Computed values

When ordered ZrBr$_{1.5}$Cl$_{1.5}$ in No. 6 is calculated with r²SCAN+rVV10 shifted to the HSE06 gap, the RI at 589 nm (along b) is 0.79, the refractive index for 589 nm light polarised at an angle of 18° to the a-axis is 1.97 and the RI at 589 nm (47° from the c axis) is 2.04.
When Cs2AgMgF6 in P4/mmm is calculated with r²SCAN shifted to the HSE06 gap, the real part of the refractive index at 589 nm with the electric field perpendicular to c is 3.27 and the index of refraction for c-polarized light (589 nm) is 1.62.
When C$_8$H$_4$N$_4$S$_2$ in No. 14 is calculated with r²SCAN+rVV10 shifted to the HSE06 gap, the refractive index for 589 nm light polarised at an angle of 15° to the a-axis is 1.76, the RI at 589 nm (23° from the c axis) is 2.24 and the RI at 589 nm (along b) is 2.38.
We ran r²SCAN shifted to the HSE06 gap on BaCe$_2$N$_4$Zn in No. 63 and found that its refractive index n$_a$ at 589 nm is 3.22, its RI at 589 nm (along b) is 3.17 and its index of refraction for c-polarized light (589 nm) is 3.15.
When CuH$_6$IrNa$_2$ in No. 164 is calculated with r²SCAN shifted to the HSE06 gap, the real part of the refractive index at 589 nm with the electric field perpendicular to c is 1.89 and the index of refraction for c-polarized light (589 nm) is 2.29.
We ran r²SCAN+rVV10 shifted to the HSE06 gap on AsSbSeSn in No. 160 and found that its real part of the refractive index at 589 nm with the electric field perpendicular to c is 3.66 and its index of refraction for c-polarized light (589 nm) is 2.98.
When HfK$_2$S$_2$Se in No. 63 is calculated with r²SCAN+rVV10 shifted to the HSE06 gap, the refractive index n$_a$ at 589 nm is 2.17, the RI at 589 nm (along b) is 2.27 and the index of refraction for c-polarized light (589 nm) is 2.41.
When C$_{10}$H$_{14}$Cu$_2$I$_2$N$_4$Se$_2$ in No. 14 is calculated with r²SCAN+rVV10 shifted to the HSE06 gap, the RI at 589 nm (33° from the c axis) is 1.95, the RI at 589 nm (along b) is 2.08 and the refractive index for 589 nm light polarised at an angle of 46° to the a-axis is 2.13.
When ordered Sn$_{0.75}$Ge$_{0.25}$Se in No. 31 is calculated with r²SCAN+rVV10 shifted to the HSE06 gap, the refractive index n$_a$ at 589 nm is 5.75, the RI at 589 nm (along b) is 4.86 and the index of refraction for c-polarized light (589 nm) is 5.23.
We ran r²SCAN shifted to the HSE06 gap on CsPO3 in P21/c and found that its RI at 589 nm (along b) is 1.57, its refractive index for 589 nm light polarised at an angle of 55° to the a-axis is 1.58 and its RI at 589 nm (32° from the c axis) is 1.60.
We ran r²SCAN shifted to the HSE06 gap + spin-orbit coupling on Bi2O3 in P1 and found that its RI at 589 nm (40° from the c axis) is 2.58, its refractive index for 589 nm light polarised at an angle of 17° to the a-axis is 2.72 and its RI at 589 nm (51° from the c axis) is 2.74.
We ran r²SCAN+rVV10 shifted to the HSE06 gap on Cs$_2$GeS$_2$Te in No. 12 and found that its RI at 589 nm (along b) is 2.02, its refractive index for 589 nm light polarised at an angle of 45° to the a-axis is 2.17 and its RI at 589 nm (10° from the c axis) is 2.38.
We ran r²SCAN+rVV10 shifted to the HSE06 gap on C9H25NOPbSi2 in P-1, triclinic and found that its refractive index n at 31° from [010] (λ = 589 nm) is 1.64, its refractive index for 589 nm light polarised at an angle of 23° to the a-axis is 1.65 and its RI at 589 nm (54° from the c axis) is 1.69.
We ran r²SCAN+rVV10 shifted to the HSE06 gap on Cl$_6$InKTl$_2$ in No. 148 and found that its real part of the refractive index at 589 nm with the electric field perpendicular to c is 1.88 and its index of refraction for c-polarized light (589 nm) is 1.87.
We ran r²SCAN+rVV10 shifted to the HSE06 gap on C9H3Cl3N4O5 in P21 and found that its RI at 589 nm (along b) is 1.76, its refractive index for 589 nm light polarised at an angle of 17° to the a-axis is 1.82 and its RI at 589 nm (28° from the c axis) is 2.04.
When La2GdB10O19 in C2 is calculated with r²SCAN shifted to the HSE06 gap, the RI at 589 nm (along b) is 1.72, the refractive index for 589 nm light polarised at an angle of 21° to the a-axis is 1.76 and the RI at 589 nm (23° from the c axis) is 1.77.